Formula; System; Functional; Remark; W 4f7/2 binding energy (referenced to the Fermi level, calibrated to one measured line) [eV]; EB(W 4f7/2) − EB(substrate W 4f7/2) [eV]
bare W(110) slab; "surface W atom (bonded to 10 W, and to C of the adsorbate; level with the adsorbate-free surface's top heavy atom) beside intact adsorbed Ta(NMe2)5, 0.88 nm⁻² coverage"; PBEsol ΔSCF on r2SCAN+rVV10 geometries; "its lab check passed, but had no case like this; partly dissociated, with a bond stretched by over 18%; at best metastable, as a reacted form is lower"; 31.19; -0.20